α-magnesium (at 1.5 GPa) was studied in DFT (r2SCAN), where its unit-cell parameter a equals 3.138 Å, its lattice parameter c equals 5.081 Å, its density ρ equals 1.863 g/cm3, its mean nearest-neighbour (NN) spacing equals 3.120 Å, its shortest Mg–neighbor distance in the first coordination shell equals 3.120 Å and its longest Mg bond length in the first coordination shell equals 3.138 Å. Measurements on Mg (P63/mmc) at ambient pressure find a = 3.2, c = 5.2 Å. Measurements on Mg (hex, P63/mmc) at ambient pressure find a density of 1.74 g/cm³.
Within LAK, AlNiY (P-62m) is found to have an enthalpy of formation of -0.5 eV/atom.
Within PBE+D3, ordered In0.5Ga0.5Se (P-6m2) is found to have an enthalpy of formation of -0.6 eV/atom.
AlGa2Sc3N6 (P3m1) was studied in DFT (PBE), where its mean atomic volume equals 13 A^3/atom.